Ba6Mn5O16 (No. 64), (010) surface plane, terminated by BaO (out of BaMnO), with MnO, 2 O, BaO, Mn (out of BaMnO) and BaO beneath, from the bulk band edges | r2SCAN+U | ionization potential 3.9 eV